r2SCAN+rVV10 run on Ni₅Pt₃Sn₄Zr₄ in P4̄3m, #215 finished: V/N = 16.4 Å3/atom
DFT (r2SCAN) run on Bi₆Ga₅In₂P in R3m, #160 finished: V/N = 32.1 Å3/atom
PBE0-1/3+SOC run on C2HCl5 in Pnma, at 1.5 GPa finished: calculated lowest direct bandgap = 7.533 eV
DFT (r2SCAN) run on BaMnNa₂O₈P₂ in P3̄m1, #164 finished: largest single-site spin moment (m_max) = 4.567 μ_B
HSE06+D3 run on C₆H₁₀O₆ in C2, #5 finished: shortest H–neighbor distance in the first coordination shell = 1.008 angstrom, longest H–neighbour distance in the first coordination sphere = 1.099 angstrom
PET-OMAD-S (machine-learned potential) run on AgSnZr₆ in Pm3̄, #200 finished: VRH shear modulus G = 39.26 GPa, Hill-averaged Young's modulus = 104.2 GPa, elastic constant C11 = 184.6 GPa, elastic constant C12 = 58.21 GPa, elastic constant C44 = 28.26 GPa, Poisson's ratio (Hill) = 0.327
SevenNet-l3i5 (machine-learned potential) run on PdNi2Au2In in P3m1 finished: B0 = 147 GPa
MS1 run on BaMoSe₃ in P6₃/mmc, #194, at 2 gigapascals finished: calculated energy gap = 0.00 eV